Calculated properties

HF (space group Fm3̄m, No. 225), under 1.5 GPa pressure by r²SCAN-L → median of the energy distribution of optical transitions 7.610 eV
tetragonal BaTiO3 (space group P4mm), +1.8% shear strain between [100] and [001] by r²SCAN → median of the energy distribution of optical transitions 7.080 eV, strain energy per atom 0.757 meV per atom, shear component of the stress tensor 1.740 GPa
ZnTe (space group P4₂/mnm, No. 136), strained +4.5% in shear between [110] and [001] by mTASK → median of the energy distribution of optical transitions 5.803 eV
RaO (space group P6₃/mmc, No. 194) by r²SCAN → median of the energy distribution of optical transitions 7.867 eV
ordered YSc₀.₅In₀.₅N₂ (space group I4̄m2, No. 119) by HLE17 → median of the energy distribution of optical transitions 4.811 eV
Ga₂SeSTe (space group Cc, No. 9) by LAK → median of the energy distribution of optical transitions 5.508 eV
Cs₂GeClBr₃ (space group Immm, No. 71) by rSCAN → median of the energy distribution of optical transitions 5.818 eV
N (space group P63/mmc), at 1 GPa by HSE06+BSE → median of the energy distribution of optical transitions 12.48 eV
Cd2Hg2Se3S (space group Pm), on the lattice of Mg2Hg2Se3S by Hartree-Fock → median of the energy distribution of optical transitions 12.30 eV
ordered MgZr₀.₅Ti₀.₅O₃ (space group R3, No. 146), (112̄0) in-plane biaxial strain of +3%, no out-of-plane cell relaxation by GGA-PBEsol → median of the energy distribution of optical transitions 6.786 eV, strain energy per atom 20.59 meV per atom, direction-averaged in-plane stress σip (positive for tension) 9.886 GPa
cubic perovskite KNbO₃, +0.5% axial strain in the [001] direction by GGA-PBEsol → median of the energy distribution of optical transitions 5.052 eV, strain energy per atom 0.334 meV per atom, uniaxial stress (+ tensile, − compressive) 1.913 GPa
2H-WTe₂ by DFT-LDA → median of the energy distribution of optical transitions 3.298 eV
ZnO (space group F-43m), +1.12% shear strain between [110] and [001] by HSE06+BSE → median of the energy distribution of optical transitions 7.827 eV
Ti₄Co₃IrBi₄ (space group P4̄3m, No. 215) by TASK → median of the energy distribution of optical transitions 3.038 eV
wolframite InNbO₄ by G0W0+BSE → median of the energy distribution of optical transitions 8.182 eV
Sn₃Pb₅O₈ (space group I4mm, No. 107) by GGA-PBEsol → median of the energy distribution of optical transitions 4.400 eV, reciprocal of the direction-averaged inverse hole effective mass 2.343 mₑ
Sb₂S₂Se (space group Immm, No. 71) by r²SCAN → median of the energy distribution of optical transitions 1.793 eV
RbLiGeF₆ (space group P312, No. 149) by HSE06+BSE → median of the energy distribution of optical transitions 14.00 eV
BiF₃ (space group Cmcm, No. 63) by r²SCAN+D3(BJ) → median of the energy distribution of optical transitions 8.641 eV
ordered Mg₀.₅Cd₀.₅Se (space group Amm2, No. 38), +1% (100) biaxial strain by SOGGA → median of the energy distribution of optical transitions 5.291 eV, strain energy per atom 0.400 meV per atom, direction-averaged in-plane stress σip (positive for tension) 0.332 GPa
Ba₃Ga₃Si₂SbO₁₄ (space group P321, No. 150) by GGA-PBEsol → median of the energy distribution of optical transitions 10.05 eV
ordered In₀.₇₅Ga₀.₂₅P₀.₇₅As₀.₂₅ (space group Cm, No. 8), constrained to the In₃GaP₃Sb lattice by GGA-PBEsol → median of the energy distribution of optical transitions 3.091 eV
CdGa₂Te₄ (space group P4̄2m, No. 111) by r²SCAN → median of the energy distribution of optical transitions 4.194 eV
In2AlPAs2 (space group Pm), on the lattice of In2GaPAs2 by r²SCAN → median of the energy distribution of optical transitions 4.340 eV